Computed values

formula; space group; case; method; computed E_g^dir [eV]; lab value
ordered In0.25Al0.75As; P-43m; +2.25% uniaxial strain along [001], other dimensions held; GW (G0W0 from PBE); 1.650; -
AlN; -; on the lattice of GaN; PBE0; 5.341; unstrained AlN (P63mc): band gap = 6.02 eV
ScGa2B3N6; Cm; -; HSEsol; 3.963; -
Sc2AlGaSiO8; Cm; +2% biaxial strain in the (010) plane; DFT (LDA); 3.498; -